compound  space group  system  method  remark  E − E(C2/m) [meV per atom]
stishovite (SiO2)  P42/mnm  -  PBEsol  -  -49.74
GaSb2Se  C2/m  started as P-1  PBEsol  -  -4.62
1T-titanium disulfide  No. 164  -  HSE06+D3(BJ)  doubtful: it includes the strain energy of another functional's geometry  -252.8
NaSbS₂ (sodium antimony disulfide)  No. 123  -  r2SCAN  -  112.5
SbSe₂  No. 164  -  PET-OMAD-S (machine-learned potential)  doubtful: it includes the strain energy of another functional's geometry  42.30
SiS₂ (silicon disulfide)  No. 205  -  PBEsol+D3(BJ)  doubtful: it includes the strain energy of another functional's geometry  188.2
AlMo  No. 141  -  LDA (VWN)  doubtful: it includes the strain energy of another functional's geometry  -56.49
PdSnSe4  C2/m  started as P-1  r2SCAN  doubtful: it includes the strain energy of another functional's geometry  -0.02
β-O  R-3m  -  OFR2  doubtful: it includes the strain energy of another functional's geometry  4.63
Ti₅Ir  No. 123  -  HSE12+SOC  doubtful: it includes the strain energy of another functional's geometry  16.93
Zr₂PdSi₂  No. 71  -  r²SCAN+rVV10  doubtful: it includes the strain energy of another functional's geometry  12.77
zinc-blende InSb  F-43m  -  LDA  doubtful: it includes the strain energy of another functional's geometry  -157.7
MgZnO2  P3m1  -  PBEsol+D3(BJ)  doubtful: it includes the strain energy of another functional's geometry  53.77
AsSb  No. 225  -  HSE12s  doubtful: it includes the strain energy of another functional's geometry  75.13
B2 CoFe  No. 221  -  RPA@PBEsol  doubtful: it includes the strain energy of another functional's geometry  -352.1